Simulation summary

Q: What does vdW-DF-cx give for trigonal AlSiTe3 (P-31m, trigonal)?
A: The magnetization M is 0.0 μ_B/atom.

Q: What does r²SCAN+rVV10 give for monoclinic MgBi2 (C2/m, monoclinic)?
A: The magnetization M is 0.0 μ_B/atom.

Task: estimate the r2SCAN meta-GGA result for tetragonal La3Si6N11 (P4bm, tetragonal).
Answer: magnetization M 0.0 μ_B/atom

Task: estimate the HSEsol result for monoclinic AgHg2GaSe2S2 (Cm, monoclinic).
Answer: magnetization M 0.0 μ_B/atom